Simulation summary

The initial uptake of MoCl5 after the inhibitor CF3COOH (100 Pa; a layer with a one-molecule gap in each cell wherever it stays) on bare TiN(100) versus amorphous SiO<sub>2</sub> with 4.1 OH per nm² (under 10 Pa of precursor) was studied in transition-state theory on r²SCAN+rVV10 (no better than guessing on published processes) (remark: this method missed its lab check on sticking probabilities; first steps on ideal surfaces, not a film's selectivity; one patch of a glass that a learned potential made; the limits are for a further step that takes 1 s or no time; the slab has a lower form; this approach missed its lab check on selectivity; uptake on TiN(100) is rough), where its lower bound on log₁₀(r_TiN(100)/r_SiO<sub>2</sub>) at 250 °C equals -1.9 and its upper bound of the log10 uptake-rate ratio of TiN(100) to SiO<sub>2</sub> at 250 °C equals 1.0.